DFT results

- monoclinic Ba3GeO12SrTi3 in P21, monoclinic: r²SCAN highest longitudinal piezoelectric stress constant 9.25 C m⁻², highest longitudinal piezoelectric charge constant 97.0 pC/N, maximum longitudinal piezoelectric voltage coefficient 56.4 mV m/N, largest shear piezoelectric strain constant 202.4 pC/N, hydrostatic charge constant (d_h) 34.9 pC/N, highest piezoelectric coupling k² for thickness-longitudinal vibration 37.7 %
- monoclinic cadmium iodate (Cd(IO3)2) in P21, monoclinic: GGA-PBEsol highest longitudinal piezoelectric stress constant 1.32 C m⁻², highest longitudinal piezoelectric charge constant 69.7 pC/N, maximum longitudinal piezoelectric voltage coefficient 552.1 mV m/N, largest shear piezoelectric strain constant 56.4 pC/N, hydrostatic charge constant (d_h) 53.1 pC/N, highest piezoelectric coupling k² for thickness-longitudinal vibration 42.0 %
- orthorhombic H3Na3O2 in Imm2, orthorhombic: GGA-PBEsol highest longitudinal piezoelectric stress constant 1.01 C m⁻², hydrostatic charge constant (d_h) 16.2 pC/N, highest piezoelectric coupling k² for thickness-longitudinal vibration 19.4 %, algebraically smallest principal piezoelectric strain constant under a polar-axis field -6.4 pC/N, largest squared coupling factor of the thickness-shear mode 73.8 %
- orthorhombic rubidium tungsten oxide (Rb2W4O13) in Cmm2, orthorhombic: r²SCAN highest longitudinal piezoelectric stress constant 3.93 C m⁻², hydrostatic charge constant (d_h) 12.9 pC/N, highest piezoelectric coupling k² for thickness-longitudinal vibration 41.0 %, algebraically smallest principal piezoelectric strain constant under a polar-axis field -11.2 pC/N, largest squared coupling factor of the thickness-shear mode 6.6 %, max. clamped-film piezoelectric constant e31,f 2.41 C m⁻²
- tetragonal AgGaSe4Si in I-4, tetragonal: r²SCAN highest longitudinal piezoelectric stress constant 0.18 C m⁻², highest longitudinal piezoelectric charge constant 3.8 pC/N, maximum longitudinal piezoelectric voltage coefficient 46.1 mV m/N, largest shear piezoelectric strain constant 7.7 pC/N, hydrostatic charge constant (d_h) 0.0 pC/N, highest piezoelectric coupling k² for thickness-longitudinal vibration 0.6 %
- trigonal AsGa3O14Si2Sr3 in P321, trigonal: GGA-PBEsol highest longitudinal piezoelectric stress constant 0.46 C m⁻², highest longitudinal piezoelectric charge constant 5.7 pC/N, maximum longitudinal piezoelectric voltage coefficient 54.0 mV m/N, largest shear piezoelectric strain constant 11.6 pC/N, hydrostatic charge constant (d_h) 0.0 pC/N, highest piezoelectric coupling k² for thickness-longitudinal vibration 1.3 %
- monoclinic Cs2LiS4Sb in C2, monoclinic: r²SCAN highest longitudinal piezoelectric stress constant 0.17 C m⁻², hydrostatic charge constant (d_h) 2.5 pC/N, algebraically smallest principal piezoelectric strain constant under a polar-axis field -4.8 pC/N
- hexagonal CsO12SeTeV3 in P63, hexagonal: r²SCAN highest longitudinal piezoelectric stress constant 0.51 C m⁻², highest longitudinal piezoelectric charge constant 6.2 pC/N, maximum longitudinal piezoelectric voltage coefficient 66.0 mV m/N, largest shear piezoelectric strain constant 8.2 pC/N, hydrostatic charge constant (d_h) 12.1 pC/N, highest piezoelectric coupling k² for thickness-longitudinal vibration 4.6 %
- monoclinic GeNa2S4Zn in C2, monoclinic: GGA-PBEsol highest longitudinal piezoelectric stress constant 0.44 C m⁻², highest longitudinal piezoelectric charge constant 22.6 pC/N, maximum longitudinal piezoelectric voltage coefficient 214.4 mV m/N, largest shear piezoelectric strain constant 98.0 pC/N, highest piezoelectric coupling k² for thickness-longitudinal vibration 3.9 %, algebraically smallest principal piezoelectric strain constant under a polar-axis field -48.3 pC/N
- tetragonal lithium calcium germanate (Li2CaGeO4) in I-42m, tetragonal: GGA-PBEsol highest longitudinal piezoelectric stress constant 1.14 C m⁻², highest longitudinal piezoelectric charge constant 13.5 pC/N, maximum longitudinal piezoelectric voltage coefficient 115.5 mV m/N, largest shear piezoelectric strain constant 48.4 pC/N, hydrostatic charge constant (d_h) 0.0 pC/N, highest piezoelectric coupling k² for thickness-longitudinal vibration 8.4 %
- orthorhombic sodium barium platinum hydride (NaBaPtH5) in Imm2, orthorhombic: GGA-PBEsol highest longitudinal piezoelectric stress constant 0.54 C m⁻², highest longitudinal piezoelectric charge constant 24.2 pC/N, maximum longitudinal piezoelectric voltage coefficient 207.7 mV m/N, largest shear piezoelectric strain constant 44.4 pC/N, hydrostatic charge constant (d_h) 5.2 pC/N, highest piezoelectric coupling k² for thickness-longitudinal vibration 6.7 %
- tetragonal cesium scandium oxide (CsScO2) in I-42d, tetragonal: GGA-PBEsol highest longitudinal piezoelectric stress constant 0.15 C m⁻², highest longitudinal piezoelectric charge constant 5.7 pC/N, maximum longitudinal piezoelectric voltage coefficient 49.1 mV m/N, largest shear piezoelectric strain constant 38.4 pC/N, hydrostatic charge constant (d_h) 0.0 pC/N, highest piezoelectric coupling k² for thickness-longitudinal vibration 0.3 %
- monoclinic potassium tetrabromozincate (K2ZnBr4) in P21, monoclinic: r2SCAN+rVV10 highest longitudinal piezoelectric stress constant 0.40 C m⁻², max. clamped-film piezoelectric constant e31,f 0.30 C m⁻², maximum energy harvesting figure of merit e31,f²/ε 1.2 GPa
- triclinic potassium iodate (KIO3) in P1, triclinic: r²SCAN highest longitudinal piezoelectric stress constant 0.89 C m⁻², highest longitudinal piezoelectric charge constant 22.4 pC/N, maximum longitudinal piezoelectric voltage coefficient 237.1 mV m/N, largest shear piezoelectric strain constant 31.6 pC/N, hydrostatic charge constant (d_h) 14.1 pC/N, highest piezoelectric coupling k² for thickness-longitudinal vibration 19.9 %
- rhombohedral lithium tin bromide (LiSnBr3) in R3c, rhombohedral: r²SCAN highest longitudinal piezoelectric stress constant 1.05 C m⁻², hydrostatic charge constant (d_h) 72.6 pC/N, highest piezoelectric coupling k² for thickness-longitudinal vibration 40.0 %, algebraically smallest principal piezoelectric strain constant under a polar-axis field 17.2 pC/N, largest squared coupling factor of the thickness-shear mode 43.0 %, max. clamped-film piezoelectric constant e31,f 0.91 C m⁻²
- Zr3GeO8 in I-42m: GGA-PBEsol highest longitudinal piezoelectric stress constant 1.81 C m⁻², highest longitudinal piezoelectric charge constant 26.6 pC/N, maximum longitudinal piezoelectric voltage coefficient 90.3 mV m/N, largest shear piezoelectric strain constant 66.7 pC/N, hydrostatic charge constant (d_h) 0.0 pC/N, highest piezoelectric coupling k² for thickness-longitudinal vibration 5.0 %
- hexagonal sodium lithium zinc chloride (Na3Li4Zn3Cl13) in P63, hexagonal: r²SCAN highest longitudinal piezoelectric stress constant 0.13 C m⁻², highest longitudinal piezoelectric charge constant 7.5 pC/N, maximum longitudinal piezoelectric voltage coefficient 145.8 mV m/N, largest shear piezoelectric strain constant 17.0 pC/N, hydrostatic charge constant (d_h) 4.1 pC/N, highest piezoelectric coupling k² for thickness-longitudinal vibration 1.2 %
- NaSnF3 in P63mc: GGA-PBEsol highest longitudinal piezoelectric stress constant 0.53 C m⁻², highest longitudinal piezoelectric charge constant 27.4 pC/N, maximum longitudinal piezoelectric voltage coefficient 450.8 mV m/N, largest shear piezoelectric strain constant 59.6 pC/N, hydrostatic charge constant (d_h) 20.1 pC/N, highest piezoelectric coupling k² for thickness-longitudinal vibration 20.3 %
- rhombohedral BrNa3S in R3c, rhombohedral: GGA-PBEsol highest longitudinal piezoelectric stress constant 0.15 C m⁻², highest longitudinal piezoelectric charge constant 12.8 pC/N, maximum longitudinal piezoelectric voltage coefficient 155.7 mV m/N, largest shear piezoelectric strain constant 12.9 pC/N, hydrostatic charge constant (d_h) 3.9 pC/N, highest piezoelectric coupling k² for thickness-longitudinal vibration 1.3 %
- trigonal AsBa3Ga3O14Si2 in P321, trigonal: GGA-PBEsol highest longitudinal piezoelectric stress constant 0.49 C m⁻², highest longitudinal piezoelectric charge constant 6.1 pC/N, maximum longitudinal piezoelectric voltage coefficient 59.6 mV m/N, largest shear piezoelectric strain constant 12.5 pC/N, hydrostatic charge constant (d_h) 0.0 pC/N, highest piezoelectric coupling k² for thickness-longitudinal vibration 1.5 %
- orthorhombic lithium tetrafluoroborate (LiBF4) in C2221, orthorhombic: r²SCAN highest longitudinal piezoelectric stress constant 0.20 C m⁻², max. clamped-film piezoelectric constant e31,f 0.21 C m⁻², maximum energy harvesting figure of merit e31,f²/ε 1.6 GPa, hydrostatic charge constant (d_h) 0.0 pC/N, largest squared coupling factor of the thickness-shear mode 16.4 %
- NaBaCoH6 in F-43m: GGA-PBEsol highest longitudinal piezoelectric stress constant 0.48 C m⁻², highest longitudinal piezoelectric charge constant 16.7 pC/N, maximum longitudinal piezoelectric voltage coefficient 168.6 mV m/N, largest shear piezoelectric strain constant 29.0 pC/N, hydrostatic charge constant (d_h) 0.0 pC/N, highest piezoelectric coupling k² for thickness-longitudinal vibration 4.4 %
- KSCN in Ima2: r²SCAN highest longitudinal piezoelectric stress constant 0.24 C m⁻²
- triclinic B3Dy3Na2O10 in P1, triclinic: GGA-PBEsol highest longitudinal piezoelectric stress constant 0.83 C m⁻², hydrostatic charge constant (d_h) 4.7 pC/N, highest piezoelectric coupling k² for thickness-longitudinal vibration 3.4 %, largest squared coupling factor of the thickness-shear mode 4.5 %, max. clamped-film piezoelectric constant e31,f 0.86 C m⁻², maximum energy harvesting figure of merit e31,f²/ε 6.2 GPa
- Sr2WO5 in Pna21: r²SCAN highest longitudinal piezoelectric stress constant 2.70 C m⁻², highest longitudinal piezoelectric charge constant 29.6 pC/N, maximum longitudinal piezoelectric voltage coefficient 60.4 mV m/N, largest shear piezoelectric strain constant 78.6 pC/N, hydrostatic charge constant (d_h) 38.3 pC/N, highest piezoelectric coupling k² for thickness-longitudinal vibration 9.5 %
- PbTeF6 in Fdd2: r²SCAN highest longitudinal piezoelectric stress constant 0.54 C m⁻², hydrostatic charge constant (d_h) 11.5 pC/N, algebraically smallest principal piezoelectric strain constant under a polar-axis field -4.1 pC/N, largest squared coupling factor of the thickness-shear mode 1.6 %
- tetragonal Cd2GeS4 in I-42m, tetragonal: GGA-PBEsol highest longitudinal piezoelectric stress constant 0.26 C m⁻², highest longitudinal piezoelectric charge constant 6.7 pC/N, maximum longitudinal piezoelectric voltage coefficient 78.9 mV m/N, largest shear piezoelectric strain constant 19.6 pC/N, hydrostatic charge constant (d_h) 0.0 pC/N, highest piezoelectric coupling k² for thickness-longitudinal vibration 1.3 %
- tetragonal potassium aluminum sulfide (KAlS2) in I-42d, tetragonal: r²SCAN highest longitudinal piezoelectric stress constant 0.60 C m⁻², hydrostatic charge constant (d_h) 0.0 pC/N, highest piezoelectric coupling k² for thickness-longitudinal vibration 8.4 %, largest squared coupling factor of the thickness-shear mode 37.6 %, max. clamped-film piezoelectric constant e31,f 1.53 C m⁻², maximum energy harvesting figure of merit e31,f²/ε 24.0 GPa
- Nd3CuSnS7 in P63: GGA-PBEsol highest longitudinal piezoelectric stress constant 1.31 C m⁻², highest longitudinal piezoelectric charge constant 36.3 pC/N, maximum longitudinal piezoelectric voltage coefficient 153.7 mV m/N, largest shear piezoelectric strain constant 39.8 pC/N, hydrostatic charge constant (d_h) 7.7 pC/N, highest piezoelectric coupling k² for thickness-longitudinal vibration 11.2 %
- Sr4OI3Br3 in P63mc: r²SCAN highest longitudinal piezoelectric stress constant 0.19 C m⁻², highest longitudinal piezoelectric charge constant 5.5 pC/N, maximum longitudinal piezoelectric voltage coefficient 64.7 mV m/N, largest shear piezoelectric strain constant 12.7 pC/N, hydrostatic charge constant (d_h) 3.1 pC/N, highest piezoelectric coupling k² for thickness-longitudinal vibration 0.9 %
- hexagonal CsO12S3SbZn in P63, hexagonal: r²SCAN highest longitudinal piezoelectric stress constant 1.03 C m⁻², max. clamped-film piezoelectric constant e31,f 0.53 C m⁻², maximum energy harvesting figure of merit e31,f²/ε 2.6 GPa
- orthorhombic sodium lithium iodide (NaLi3I4) in Pca21, orthorhombic: r²SCAN highest longitudinal piezoelectric stress constant 0.32 C m⁻², highest longitudinal piezoelectric charge constant 38.6 pC/N, maximum longitudinal piezoelectric voltage coefficient 622.2 mV m/N, largest shear piezoelectric strain constant 46.8 pC/N, hydrostatic charge constant (d_h) 6.8 pC/N, highest piezoelectric coupling k² for thickness-longitudinal vibration 11.4 %